First-principles data

Calculations on a (112̄0)-oriented surface of CaZrO₃ in R3c (8.4 Å thin film) with HSEsol yield an E_vac − E_CBM of 1.84 eV.